{"compound": "WMo3S8", "space_group": "Pmm2", "system": "+1% biaxial strain in the (010) plane", "method": "r²SCAN+rVV10", "cell length a [angstrom]": 3.206, "lattice parameter b [angstrom]": 12.37, "lattice parameter c [angstrom]": 5.554, "density [g cm⁻³]": 5.488, "average nearest-neighbor distance [angstrom]": 2.411, "shortest bond length from Mo to its first coordination sphere [angstrom]": 2.412}
{"compound": "Ge5Si3", "space_group": "P3m1", "system": "at 6 GPa", "method": "PBE", "cell length a [angstrom]": 3.891, "lattice parameter c [angstrom]": 12.79, "density [g cm⁻³]": 4.430, "average nearest-neighbor distance [angstrom]": 2.376, "shortest bond length from Si to its first coordination sphere [angstrom]": 2.343, "maximum first-shell bond length around silicon [angstrom]": 2.382}
{"compound": "copper monobromide-IV", "system": "(001) plane strained biaxially by +2.25%", "method": "PBE+D3(BJ)", "cell length a [angstrom]": 3.881, "maximum first-shell bond length around copper [angstrom]": 2.745}
{"compound": "PbCdSeTe", "space_group": "R3m", "system": "pressure: 3 GPa", "method": "r2SCAN", "cell length a [angstrom]": 4.260, "lattice parameter c [angstrom]": 20.82, "density [g cm⁻³]": 8.009, "average nearest-neighbor distance [angstrom]": 2.937, "shortest bond length from Se to its first coordination sphere [angstrom]": 2.850, "maximum first-shell bond length around selenium [angstrom]": 3.049}